DFT results

We ran DFT-HSE06 on hexagonal K2ScInO4 in P-6m2 ((2,2) superlattice) and found that its onset of strong absorption (10 per μm) is 6.009 eV, its reflectance at 589 nm is 8.587 %, its refractive index at 589 nm is 1.829, its extinction coefficient at 589 nm is 0.000, its refractive index at 193 nm is 2.319 and its extinction coefficient at 193 nm is 0.344.

When tetragonal indium orthovanadate in I4_1/a is calculated with DFT-HSE06, the onset of strong absorption (10 per μm) is 4.151 eV, the reflectance at 589 nm is 16.24 %, the refractive index at 589 nm is 2.350, the extinction coefficient at 589 nm is 0.000, the refractive index at 193 nm is 2.449 and the extinction coefficient at 193 nm is 0.917.

We ran revM11 on trigonal NaLiSc2S4 in P3m1 ((3,3) superlattice) and found that its onset of strong absorption (10 per μm) is 9.230 eV, its reflectance at 589 nm is 9.602 %, its refractive index at 589 nm is 1.898, its extinction coefficient at 589 nm is 0.000, its refractive index at 193 nm is 2.115 and its extinction coefficient at 193 nm is 0.000.

We ran DFT-r2SCAN on tetragonal Al2SSe2 in I4_1md and found that its onset of strong absorption (10 per μm) is 4.527 eV, its reflectance at 589 nm is 15.26 %, its refractive index at 589 nm is 2.282, its extinction coefficient at 589 nm is 0.000, its refractive index at 193 nm is 2.673 and its extinction coefficient at 193 nm is 1.856.

We ran DFT-HSE06 on Cs3Rb3TeSe5 in P31m (1 + 1 superlattice) and found that its onset of strong absorption (10 per μm) is 3.920 eV, its reflectance at 589 nm is 10.94 %, its refractive index at 589 nm is 1.988, its extinction coefficient at 589 nm is 0.002, its refractive index at 193 nm is 1.929 and its extinction coefficient at 193 nm is 1.591.

When tetragonal RbCuC2 in P4_2/mmc is calculated with MS-PBEl, the onset of strong absorption (10 per μm) is 2.485 eV, the reflectance at 589 nm is 15.16 %, the refractive index at 589 nm is 2.275, the extinction coefficient at 589 nm is 0.003, the refractive index at 193 nm is 1.512 and the extinction coefficient at 193 nm is 0.384.

When Mg2SnGeO6 in Amm2 (2 + 2 superlattice) is calculated with revM11, the onset of strong absorption (10 per μm) is 10.64 eV, the reflectance at 589 nm is 5.533 %, the refractive index at 589 nm is 1.615, the extinction coefficient at 589 nm is 0.000, the refractive index at 193 nm is 1.685 and the extinction coefficient at 193 nm is 0.000.

When orthorhombic BaCaMg4Sb4 in Cmme ((2,2) superlattice) is calculated with DFT-r2SCAN, the onset of strong absorption (10 per μm) is 1.884 eV, the reflectance at 589 nm is 43.87 %, the refractive index at 589 nm is 4.588, the extinction coefficient at 589 nm is 1.212, the refractive index at 193 nm is 0.793 and the extinction coefficient at 193 nm is 2.155.

We ran DFT-PBEsol on tetragonal Tl2Ag2SeS in P4mm ((1,1) superlattice) and found that its onset of strong absorption (10 per μm) is 0.874 eV, its reflectance at 589 nm is 41.94 %, its refractive index at 589 nm is 4.095, its extinction coefficient at 589 nm is 1.501, its refractive index at 193 nm is 1.361 and its extinction coefficient at 193 nm is 2.216.

We ran DFT-HSE06 on ZrSnSi2O8 in I-4 (1 + 1 superlattice) and found that its onset of strong absorption (10 per μm) is 5.495 eV, its reflectance at 589 nm is 10.39 %, its refractive index at 589 nm is 1.952, its extinction coefficient at 589 nm is 0.000, its refractive index at 193 nm is 2.245 and its extinction coefficient at 193 nm is 0.295.

When montroydite (mercury monoxide) is calculated with r²SCAN+D4, the onset of strong absorption (10 per μm) is 2.829 eV, the reflectance at 589 nm is 21.77 %, the refractive index at 589 nm is 2.727, the extinction coefficient at 589 nm is 0.229, the refractive index at 193 nm is 1.805 and the extinction coefficient at 193 nm is 1.060. As measured, it has a refractive index of 2.37 (yellow).

When KNaPo in P4/nmm is calculated with DFT-r2SCAN, the onset of strong absorption (10 per μm) is 3.028 eV, the reflectance at 589 nm is 18.37 %, the refractive index at 589 nm is 2.473, the extinction coefficient at 589 nm is 0.239, the refractive index at 193 nm is 1.216 and the extinction coefficient at 193 nm is 1.521.

When Ga2VPO8 in P-4 (2 + 2 superlattice) is calculated with DFT-r2SCAN, the onset of strong absorption (10 per μm) is 4.160 eV, the reflectance at 589 nm is 7.411 %, the refractive index at 589 nm is 1.748, the extinction coefficient at 589 nm is 0.000, the refractive index at 193 nm is 1.677 and the extinction coefficient at 193 nm is 0.612.

We ran DD-r²SCANH on tetragonal SrMgPF in P4/nmm and found that its onset of strong absorption (10 per μm) is 4.365 eV, its reflectance at 589 nm is 16.34 %, its refractive index at 589 nm is 2.357, its extinction coefficient at 589 nm is 0.000, its refractive index at 193 nm is 2.145 and its extinction coefficient at 193 nm is 2.362.

We ran mBJ on orthorhombic ordered Sn0.5Si0.5O2 in Cmmm and found that its onset of strong absorption (10 per μm) is 5.841 eV, its reflectance at 589 nm is 7.975 %, its refractive index at 589 nm is 1.787, its extinction coefficient at 589 nm is 0.000, its refractive index at 193 nm is 2.018 and its extinction coefficient at 193 nm is 0.218.

When cubic cerium disulfide in Fm-3m is calculated with DFT-PBEsol, the onset of strong absorption (10 per μm) is 1.093 eV, the reflectance at 589 nm is 35.73 %, the refractive index at 589 nm is 2.969, the extinction coefficient at 589 nm is 1.651, the refractive index at 193 nm is 2.765 and the extinction coefficient at 193 nm is 2.041.